At the DFT (PBEsol) level, trigonal RbMgCrCl₆ (P312, no. 149) (FM ordering) shows a ΔHf of -1.6 eV per atom.

According to hybrid DFT (HSE06), tetragonal TiGeO₄ (I4̄, no. 82) ((001) plane strained biaxially by +1.5%) (remark: doubtful) has an electron band mass of 3.48 m_0.

At the MACE-MPA-0 (machine-learned potential) level, Zr2BiSb3 (Fmm2) shows a volume per atom of 25 Å3/atom.

At the PET-OMAD-S (machine-learned potential) level, hexagonal YGaGe (P6₃/mmc, no. 194) shows a Voigt–Reuss–Hill shear modulus of 25.57 GPa, an E_VRH of 68.87 GPa, a C11 of 111.0 GPa, a C12 of 90.73 GPa, a C13 of 38.27 GPa and a C33 of 123.2 GPa.

At the PBEsol+DMFT level, orthorhombic CrMnAs₂ (Pmn2₁, no. 31) ((100) plane strained biaxially by +0.5%) shows a largest screened d-shell local moment in the paramagnetic phase of 1.781 Bohr magnetons and an instantaneous d-shell moment (maximum over sites) of 2.517 Bohr magnetons.

At the DFT (r2SCAN) level, cubic magnesium hexafluorostannate (Fm3̄m, no. 225) shows an electron band mass of 0.63 m_0.

According to DFT (PBEsol), tetragonal LiFeSe₂ (I4̄2d, no. 122) (remark: not the ground state) has a ΔHf of -0.4 eV per atom.

According to r2SCAN+D3(BJ), spinel magnesium orthogermanate (under 5 GPa) has a calculated bandgap energy of 4.3 eV. When Mg2GeO4 (spinel, Fd-3m) is measured, the optical gap is 5.1 eV (film, spectroscopic ellipsometry).

At the TPSS level, trigonal NiAg₄Al₅ (P3m1, no. 156) (remark: doubtful: it includes the strain energy of another functional's geometry) shows a ΔHf of -0.1 eV per atom.

According to HSE12s, trigonal MgPb₂Zn₃Te₆ (P3m1, no. 156) has a calculated lowest direct band-gap energy E_dir of 1.858 eV.

At the vdW-DF2 level, tetragonal Cs₃Au₂I (P4/mmm, no. 123) shows a C13 of 7.26 GPa, a C33 of 22.27 GPa, a C44 of 6.32 GPa, a Voigt-Reuss-Hill Poisson ratio ν_VRH of 0.266, a polycrystalline longitudinal sound velocity of 1.995 km s⁻¹ and a S-wave velocity of the polycrystalline material of 1.127 km s⁻¹.

At the PET-OMat-S (machine-learned potential) level, rhombohedral HfSb (R3m, no. 160) shows a ΔHf of -0.4 eV per atom.

According to hybrid DFT (HSE06), monoclinic ZnNbVO₆ (Cm, no. 8) (+2% axial strain in the [100] direction) has a cell parameter a of 9.733 Å, a unit cell dimension b of 3.639 Å, a lattice parameter c of 6.527 Å, a crystal density of 4.757 g/cm³, an average nearest-neighbour interatomic distance of 1.793 Å and a shortest O–neighbor distance in the first coordination shell of 1.603 Å.

According to OFR2, cubic trimanganese silicide (Pm3̄n, no. 223) (under 8 GPa) has a magnetization M of 0.5 μ_B/atom.

At the DFT (r2SCAN) level, tetragonal WNb₆ (I4/mmm, no. 139) (remark: doubtful) shows a density of states N(E) averaged over approximately EF ± 0.2 eV of 1.252 states/eV per atom.

According to HSE12s, TiNbRu2Co2 (Imm2) (+2.25% biaxial strain in the (010) plane) has a density of states N(E) averaged over approximately EF ± 0.2 eV of 0.796 states/eV per atom, a strain energy Es of 10.43 meV/atom and a ⟨σ∥⟩ (tension positive) of 3.942 GPa.

At the optB88-vdW level, cubic yttrium disilicate (Fd3̄m, no. 227) (-0.5% axial strain in the [110] direction) shows a calculated lowest direct band-gap energy E_dir of 5.058 eV.

At the vdW-DF level, tetragonal LiCd₂InSe₄ (I4̄2m, no. 121) (under biaxial strain of +3% in the (001) plane, other dimensions fixed) shows an electron band mass of 0.14 m_0.

At the DFT (r2SCAN) level, tetragonal TiRhCoTl (I4̄m2, no. 119) (in the TiRhCoCd lattice) shows a magnetization M of 0.3 μ_B/atom.

At the rev-vdW-DF2 level, rhombohedral SnBiTe₃ (R3̄, no. 148) shows a ΔHf of -0.2 eV per atom.

At the rVV10 level, Pb4Cd2O4BrCl3 (P1) shows an electron band mass of 0.49 m_0.

At the SevenNet-l3i5 (machine-learned potential) level, rhombohedral IrCo₃Ru (R3m, no. 160) (remark: without LO-TO splitting) shows a highest Γ-point phonon frequency of 288 cm-1.

At the hybrid DFT (HSE06) level, OsRuRh8 (P2/m) (-3% biaxial strain in the (100) plane, other dimensions held) (remark: doubtful: the average over energy may be far from the value at the Fermi level itself, and can even change the other way) shows a density of states N(E) averaged over approximately EF ± 0.2 eV of 0.778 states/eV per atom.

At the HSE06+D3(BJ) level, monoclinic Hf₂VS₄Te₂ (Cm, no. 8) shows a magnetization M of 0.2 μ_B/atom.

According to DFT (PBEsol), monoclinic B₄N₂PSb (Cm, no. 8) has a volume per atom of 11 Å3/atom.

According to HSE12s, tetragonal Nb₅Ge₃ ((100) plane strained biaxially by -0.5%) has a calculated bandgap energy of 0.0 eV. When unstrained Nb5Ge3 (I4/mcm) is measured, the band gap is 0 eV (a metal, no gap).

At the rVV10 level, C7H5N3O6 (P-1) (remark: doubtful: the cell isn't fully relaxed) shows a calculated lowest direct band-gap energy E_dir of 2.527 eV.

According to SOGGA11, Sc4Pd4SnPb (P4/mnc) (remark: doubtful: it includes the strain energy of another functional's geometry) has a ΔHf of -0.9 eV per atom.

According to WC, orthorhombic In₂TiN₃ (Cmmm, no. 65) (remark: doubtful: it includes the strain energy of another functional's geometry) has a ΔHf of -0.5 eV per atom.

At the rVV10 level, rhombohedral MnF₆ (R3̄, no. 148) shows a magnetization M of 0.1 μ_B/atom.

According to DFT (PBEsol), tetragonal CoNi₄Ag₃ (P4mm, no. 99) has a volume per atom of 13 Å3/atom.

At the DFT (PBEsol) level, tetragonal Sc₄FeZn₃ (P4/mmm, no. 123) shows a lowest zone-center optical phonon frequency (negative if imaginary) of 75.52 cm-1.